With HSE06 on r2SCAN+rVV10 geometries, we obtain for Mg-substituted Pbca HfO$_2$ (antipolar orthorhombic), Mg/(all cations) = 3.12%, compensating O vacancy site fraction = 1.56% (Hf$_{31}$MgO$_{63}$ SQS supercell, one configuration, matched to the polar phase's (001) plane at -1% biaxial strain, own lowest-energy orientation) (remark: not checked against measurements) a highest occupied level relative to that of the polar Pca2_1 film, aligned at the anions of -0.10 eV and an E$_{CBM}$ − E$_{CBM}$(polar Pca21 film), aligned at the anions of -0.01 eV.
With HSE06 on r2SCAN+rVV10 geometries, we obtain for tetragonal (P42/nmc) ZrO2 with Gd on 6.25% of the cation sites and compensating vacancies on 1.56% of the O sites (clamped to the polar phase's (111) plane at -1% biaxial strain, in its own lowest orientation, one quasi-random Zr30Gd2O63 cell) (remark: not checked against measurements; 4f levels left out) a highest occupied level relative to that of the polar Pca2_1 film, aligned at the anions of -0.13 eV and an E$_{CBM}$ − E$_{CBM}$(polar Pca21 film), aligned at the anions of 0.47 eV.
Calculations on tetragonal HfO$_2$:Ti (P42/nmc, Ti at 6.25% of cations) (Hf$_{30}$Ti$_2$O$_{64}$ SQS supercell, one configuration, matched to the polar phase's (111) plane at 0% biaxial strain, own lowest-energy orientation) with HSE06 on r2SCAN+rVV10 geometries (remark: not checked against measurements) yield a highest occupied level relative to that of the polar Pca2_1 film, aligned at the anions of -0.15 eV and an E$_{CBM}$ − E$_{CBM}$(polar Pca21 film), aligned at the anions of 0.37 eV.
With HSE06 on r2SCAN+rVV10 geometries, we obtain for HfO$_2$ in the tetragonal P42/nmc phase (lattice-matched to the polar phase's (011) plane under +2% biaxial strain, in its own preferred orientation by energy) (remark: not checked against measurements; the tetragonal cell is distorted, and is tetragonal only on average) a highest occupied level relative to that of the polar Pca2_1 film, aligned at the anions of -0.03 eV and an E$_{CBM}$ − E$_{CBM}$(polar Pca21 film), aligned at the anions of -0.18 eV.
With HSE06 on r2SCAN+rVV10 geometries, we obtain for Ca-doped tetragonal (P42/nmc) ZrO$_2$ with Ca on 3.12% of cation sites and compensating vacancies on 1.56% of O sites (Zr$_{31}$CaO$_{63}$ SQS supercell, one configuration, matched to the polar phase's (001) plane at -2% biaxial strain, own lowest-energy orientation) (remark: not checked against measurements) a highest occupied level relative to that of the polar Pca2_1 film, aligned at the anions of -0.02 eV and an E$_{CBM}$ − E$_{CBM}$(polar Pca21 film), aligned at the anions of 0.41 eV.
Calculations on Si-substituted Pca2₁ ZrO$_2$, 6.25% of cation sites (Zr$_{30}$Si$_2$O$_{64}$ SQS supercell, one configuration, matched to the polar phase's (001) plane at -2% biaxial strain, own lowest-energy orientation) with HSE06 on r2SCAN+rVV10 geometries (remark: not checked against measurements) yield a highest occupied level relative to that of the polar Pca2_1 film, aligned at the anions of -0.07 eV and an E$_{CBM}$ − E$_{CBM}$(polar Pca21 film), aligned at the anions of 0.06 eV.
With HSE06 on r2SCAN+rVV10 geometries, we obtain for ZrO$_2$ in the tetragonal P42/nmc phase (lattice-matched to the polar phase's (111) plane under +1% biaxial strain, in its own preferred orientation by energy) (remark: not checked against measurements) a highest occupied level relative to that of the polar Pca2_1 film, aligned at the anions of -0.21 eV and an E$_{CBM}$ − E$_{CBM}$(polar Pca21 film), aligned at the anions of -0.01 eV.
Calculations on Hf$_{0.5}$Zr$_{0.5}$O$_2$ with the monoclinic P21/c structure, Ca acceptors on 3.12% of the cation sublattice, O-site vacancies (1.56%) providing charge compensation (Zr$_{16}$Hf$_{15}$CaO$_{63}$ SQS supercell, one configuration, matched to the polar phase's (001) plane at -3% biaxial strain, own lowest-energy orientation) with HSE06 on r2SCAN+rVV10 geometries (remark: not checked against measurements) yield a highest occupied level relative to that of the polar Pca2_1 film, aligned at the anions of -0.10 eV and an E$_{CBM}$ − E$_{CBM}$(polar Pca21 film), aligned at the anions of 0.00 eV.
With HSE06 on r2SCAN+rVV10 geometries, we obtain for polar orthorhombic (Pca21) Hf0.5Zr0.5O2 with La on 6.25% of the cation sites and compensating vacancies on 1.56% of the O sites (clamped to the polar phase's (111) plane at +3% biaxial strain, in its own lowest orientation, one quasi-random Hf15Zr15La2O63 cell) (remark: not checked against measurements) a highest occupied level relative to that of the polar Pca2_1 film, aligned at the anions of 0.00 eV and an E$_{CBM}$ − E$_{CBM}$(polar Pca21 film), aligned at the anions of 0.00 eV.
Calculations on Y-substituted Pbca Hf$_{0.5}$Zr$_{0.5}$O$_2$ (antipolar orthorhombic), Y/(all cations) = 6.25%, compensating O vacancy site fraction = 1.56% (Hf$_{15}$Zr$_{15}$Y$_2$O$_{63}$ SQS supercell, one configuration, matched to the polar phase's (001) plane at -1% biaxial strain, own lowest-energy orientation) with HSE06 on r2SCAN+rVV10 geometries (remark: not checked against measurements) yield a highest occupied level relative to that of the polar Pca2_1 film, aligned at the anions of -0.10 eV and an E$_{CBM}$ − E$_{CBM}$(polar Pca21 film), aligned at the anions of 0.02 eV.
Calculations on Hf$_{0.5}$Zr$_{0.5}$O$_2$ in space group Pca2₁ (No. 29) (Hf$_{16}$Zr$_{16}$O$_{64}$ SQS supercell, one configuration, matched to the polar phase's (001) plane at -3% biaxial strain, own lowest-energy orientation) with HSE06 on r2SCAN+rVV10 geometries (remark: not checked against measurements) yield a highest occupied level relative to that of the polar Pca2_1 film, aligned at the anions of -0.12 eV and an E$_{CBM}$ − E$_{CBM}$(polar Pca21 film), aligned at the anions of -0.11 eV.
With HSE06 on r2SCAN+rVV10 geometries, we obtain for Mg-doped tetragonal (P42/nmc) Hf$_{0.5}$Zr$_{0.5}$O$_2$ with Mg on 3.12% of cation sites and compensating vacancies on 1.56% of O sites (Zr$_{16}$Hf$_{15}$MgO$_{63}$ SQS supercell, one configuration, matched to the polar phase's (111) plane at -3% biaxial strain, own lowest-energy orientation) (remark: not checked against measurements; the tetragonal cell is distorted, and is tetragonal only on average) a highest occupied level relative to that of the polar Pca2_1 film, aligned at the anions of -0.05 eV and an E$_{CBM}$ − E$_{CBM}$(polar Pca21 film), aligned at the anions of 0.01 eV.